First-principles data

Q: What does PBEsol give for FeLiBr2I2 (C2) (-0.75% equibiaxial strain in (001))?
A: The V/N is 33.3 Å³ per atom.

Task: estimate the SG4 result for Cr3Si-type NiV3 (under uniaxial strain of -1% in the [111] direction).
Answer: V/N 12.3 Å³ per atom

Q: What does SevenNet-0 (machine-learned potential) give for RhRu7 (Fm-3m)?
A: The V/N is 14.0 Å³ per atom.

Q: What does MACE-MPA-0 (machine-learned potential) give for Ca2LuCo7P3 (I-4m2)?
A: The V/N is 14.5 Å³ per atom.